Computed values

When neutral Se_{Ag} in GaZnAgSe3 (No. 8) (36-atom cell, from the pure elements) is calculated with OFR2 (remark: doubtful: it includes the strain energy of another functional's geometry), the formation enthalpy is 1.68 eV.
We ran r2SCAN+rVV10 on Ga_{Si} (4-fold site) in Co3Si7 (No. 229) (1 in 28) (remark: doubtful) and found that its substitution energy is -0.18 eV.
We ran HISS+SOC on the (0 1 0) Cd4S3Te surface (No. 8) (4.2 Å film) and found that its theoretical band gap Eg is 3.52 eV.
We ran r²SCAN on GeSi2C3 (Cm) and found that its lattice constant a is 10.47 Å, its unit cell dimension b is 3.137 Å, its lattice parameter c is 4.576 Å, its mass per unit volume is 4.028 g cm⁻³, its mean distance to the closest neighbouring atom is 1.772 Å and its mean Si–neighbor distance (2 nearest neighbors) is 1.916 Å.
We ran HSE06 on the (1 1 0) ZnAg2Sc surface (No. 99) (7.0 Å film) and found that its theoretical band gap Eg is 0.00 eV.
When Sb_{Sn} (site 2 of 3) in PtSn3S3Se5 (No. 156) (1 in 9) is calculated with rVV10, the substitution energy is 0.70 eV.
When neutral Ag_{Ni} in Al3AgNi (No. 156) (45-atom cell) is calculated with v2-sregTM, the DOS within ~0.4 eV of EF is 0.228 states/eV per atom.
We ran OFR2 on La3PSe2 (Immm) and found that its DOS within ~0.2 eV of EF is 0.473 states/eV per atom.
We ran r²SCAN on the (0001) Mn3Ge surface (No. 194) (4.1 Å film) (remark: doubtful) and found that its work function is 4.45 eV.
When neutral V_{F} (7-fold site) in Pb7F12Cl2 (No. 174) (42-atom cell, from the pure elements) is calculated with GGA-PBEsol, the formation enthalpy is 4.86 eV.
When Sc_{Fe} in alpha-bismuth iron oxide (1 in 8) is calculated with r²SCAN, the theoretical largest energy gap near the Fermi level is 1.899 eV and the theoretical occupied-unoccupied gap is 1.899 eV.
When neutral N_{i} in CuRu4Ti5 (No. 83) (30-atom cell) is calculated with r²SCAN, the DOS within ~0.4 eV of EF is 0.517 states/eV per atom.
When the (10-10) MoTaSi surface (No. 189) (11.9 Å film) is calculated with r²SCAN, the DOS within ~0.2 eV of EF is 0.509 states/eV per atom.
When the (1 0 0) double perovskite OsCuSr2O6 surface (5.3 Å film) is calculated with r²SCAN, the highest spin moment of any atom is 0.416 Bohr magnetons.
When Zn_{Hg} (site 1 of 2) in Hg6BeTe7 (No. 146) (1 in 12) is calculated with r2SCANh+SOC (remark: doubtful: the k-mesh, or the interpolation on it, may be too coarse), the theoretical largest energy gap near the Fermi level is 0.448 eV and the theoretical occupied-unoccupied gap is 0.448 eV.
When ZnVMg6O8 (No. 123) is calculated with HSE06, the lattice constant a is 4.236 Å and the lattice parameter c is 8.442 Å.
We ran AM05 on dizirconium silicide (Zr2Si) (No. 189) and found that its DOS within ~0.2 eV of EF is 0.743 states/eV per atom.
We ran r²SCAN on the (11-20) ZnHgSeTe surface (No. 156) (10.7 Å film) and found that its theoretical band gap Eg is 1.06 eV.
When Co_{Ni} (site 2 of 3) in ZnNi4Y2As3 (No. 21) (1 in 12) is calculated with GGA-PBEsol, the DOS within ~0.4 eV of EF is 0.573 states/eV per atom, the spin polarisation in the vicinity of the Fermi level is -5.66 % and the highest spin moment of any atom is 0.790 Bohr magnetons.
We ran r²SCAN on Sn substituting for Ta in alpha-Ta2C (P-3m1) (1 in 18) and found that its DOS within ~0.4 eV of EF is 0.251 states/eV per atom.
We ran PET-OMAD-S (machine-learned potential) on AlAgYLa (No. 216) and found that its polycrystalline longitudinal sound velocity is 3.671 km/s, its transverse sound velocity vt of the polycrystalline aggregate is 1.707 km/s and its Debye temperature from elastic constants is 195.9 K.
When the (11-20) BiBaLi surface (No. 194) (7.5 Å film) is calculated with HSE06, the mean distance to the closest neighbouring atom is 2.992 Å, the slab thickness between the outermost nuclei is 5.011 Å and the shortest nearest-neighbor distance is 2.670 Å.
We ran GGA-PBEsol on Mo_{Cr} in CrHfAs (No. 157) (1 in 9) and found that its lattice constant a is 6.786 Å, its lattice parameter c is 3.440 Å, its ⟨d⟩ from the doped site to its 12 NNs is 2.816 Å and its relative variation of the volume per atom is 1.114 %.
When W_{Mo} (site 1 of 2) in Mo2ZnO7 (No. 4) (25% W) is calculated with HSE06, the theoretical largest energy gap near the Fermi level is 5.469 eV and the theoretical occupied-unoccupied gap is 5.469 eV.